Calculated properties

| formula | space group | system | experiment | method | remark | result |
|---|---|---|---|---|---|---|
| CuAu-ordered InCuSe$_2$ | - | holes in the valence band | - | r²SCAN+SOC | The undoped crystal's own electrons and holes change the coefficient by 10 μV/K or more up to 10¹⁹ per cm³ at 300 K, up to 10²⁰ at 600 K and up to 10²⁰ at 900 K, and the second set's often at heavier doping and lower temperature too. Those values, of which some even have their sign reversed, hang on the gap, and on giving electrons and holes the same relaxation time. r2SCAN usually makes a gap too narrow | Seebeck coefficient at 900 K (doping 1e+18 per cm³) -52 μV/K; Seebeck coefficient at 900 K (doping 1e+19 per cm³) -13 μV/K; Seebeck coefficient at 900 K (doping 1e+20 per cm³) 228 μV/K; Seebeck coefficient at 900 K (doping 1e+21 per cm³) 157 μV/K |
| Y3Ir2AuIn3 | P-62m | - | - | r2SCAN meta-GGA | - | plasma energy (a) 3.2 eV; plasma energy (c) 5.3 eV |
| CaSc2Te4 | P2/m | - | - | r²SCAN+rVV10 | - | formation energy -1.56 eV/atom |
| monoclinic ZnSrAs$_2$O$_7$ | P2$_1$/c | - | - | r2SCAN meta-GGA | - | highest polar longitudinal frequency 929 cm-1 |
| monoclinic UCsO$_3$Cl | P2$_1$/m | - | - | r2SCAN meta-GGA | - | highest phonon frequency 906 cm-1; highest longitudinal phonon frequency at gamma 906 cm-1; mean phonon frequency 253 cm-1; Debye temperature of the mean phonon frequency 485 K; widest phonon gap 164 cm-1; zero point energy 47.0 meV/atom |
| tetragonal CoCu$_2$Ba$_2$O$_2$S$_2$ | I4/mmm | - | - | r2SCAN meta-GGA | - | rms displacement at 298 K (O, c) 0.113 Å; rms displacement at 298 K (O, perpendicular to c) 0.090 Å; rms displacement at 298 K (S, c) 0.103 Å; rms displacement at 298 K (S, perpendicular to c) 0.091 Å |
| monoclinic RhSbO$_4$ | P2$_1$/c | at 600 K | - | r2SCAN meta-GGA | - | lattice thermal conductivity (a) 8.7 W/(m K); lattice thermal conductivity (b) 7.7 W/(m K); lattice thermal conductivity (c) 9.8 W/(m K) |
| monoclinic Li$_2$TeO$_3$ | C2/c | holes in the valence band | - | r²SCAN+SOC | - | Seebeck coefficient at 600 K (doping 1e+18 per cm³) 763 μV/K; Seebeck coefficient at 600 K (doping 1e+19 per cm³) 565 μV/K; Seebeck coefficient at 600 K (doping 1e+20 per cm³) 367 μV/K; Seebeck coefficient at 600 K (doping 1e+21 per cm³) 172 μV/K |
| tetragonal MnKF$_3$ | I4/mcm | - | - | r²SCAN+U | without LO-TO splitting | highest zone-center phonon 507 cm-1 |
| CoSO4 | Pnma | - | density = 3.71 g/cm³ (H0_9 type) | r²SCAN+U | - | energy above hull 0.0 meV/atom; density 3.75 g/cm³ |
| hexagonal AuYS$_2$ | P6$_3$/mmc | - | - | HSE06 hybrid DFT | - | electronic permittivity 5.26; refractive index 2.29; birefringence 0.376; reflectance below the gap 0.154; electronic polarisability 14.7 Å³ per formula unit |
| monoclinic V$_2$Se$_9$ | C2/c | - | - | r²SCAN+rVV10 | - | mean on site force constant (V) 248 N/m; mean on site force constant (Se) 130 N/m |
| tetragonal Ga$_5$AgSe$_4$S$_4$ | P$\bar{4}$2m | n-type carriers | - | r²SCAN+SOC | The undoped crystal's own electrons and holes change the coefficient by 10 μV/K or more up to 10¹⁸ per cm³ at 900 K, and the second set's often at heavier doping and lower temperature too. Those values hang on the gap, and on giving electrons and holes the same relaxation time. r2SCAN usually makes a gap too narrow. HSE06 gives these bands a gap of 1.49 eV | Seebeck coefficient at 600 K (doping 1e+18 per cm³) -398 μV/K; Seebeck coefficient at 600 K (doping 1e+19 per cm³) -212 μV/K; Seebeck coefficient at 600 K (doping 1e+20 per cm³) -107 μV/K |
| HgBeS2 | Pna21 | at 600 K | - | r2SCAN meta-GGA | - | frequency below which heat is carried (50%) 30 cm-1; frequency below which heat is carried (90%) 206 cm-1 |
| tetragonal TlInTe2 | I4/mcm | - | - | HSE06+SOC | - | undoped conductivity over relaxation time (a, 600 K) 0.0021 ×10¹⁸ per Ω m s; undoped conductivity over relaxation time (a, 900 K) 0.054 ×10¹⁸ per Ω m s; undoped conductivity over relaxation time (c, 600 K) 0.0015 ×10¹⁸ per Ω m s; undoped conductivity over relaxation time (c, 900 K) 0.043 ×10¹⁸ per Ω m s |
| GaGeSe | R-3m | - | - | r²SCAN+rVV10 | - | highest phonon frequency 308 cm-1; mean phonon frequency 172 cm-1; Debye temperature of the mean phonon frequency 330 K; widest phonon gap 12 cm-1; zero point energy 32.0 meV/atom; isochoric specific heat at 298 K 0.316 J/(g K) |